Simulation summary

tetragonal Al1 Au2 Ca1 Ga1 (P4/nmm, #129), neutral V_Ga, 30-atom simulation cell / DFT-r2SCAN / density of states within about 0.4 eV of the Fermi level: 0.414 states/eV per atom
monoclinic Al1 Ca2 Ga1 Ir2 (C2/c, #15), Au_Ir, 1 out of 8 / HSEsol / density of states within about 0.4 eV of the Fermi level: 0.350 states/eV per atom
monoclinic Co1 Si3 Zr3 (C2/m, #12) / DFT-HSE06 / density of states within about 0.4 eV of the Fermi level: 0.375 states/eV per atom
hexagonal In1 Pd1 (P6/mmm, #191), neutral He_i, 36-atom simulation cell / SOGGA / density of states within about 0.4 eV of the Fermi level: 0.393 states/eV per atom
tetragonal B2 V2 Zr1 (I4/mmm, #139), Ta_V, 1 out of 10 / optB88-vdW / density of states within about 0.4 eV of the Fermi level: 0.524 states/eV per atom
CaTi2O4 (Cmcm) / DFT (LDA) / density of states within about 0.4 eV of the Fermi level: 0.430 states/eV per atom
tetragonal ditantalum silicide (I4/mcm, #140), Ir_Si, 1 out of 8 / DFT-PBEsol / density of states within about 0.4 eV of the Fermi level: 0.592 states/eV per atom
monoclinic Ag2 Au5 Mg1 (C2/m, #12), neutral Ag_Mg, 32-atom simulation cell / SOGGA11 / density of states within about 0.4 eV of the Fermi level: 0.288 states/eV per atom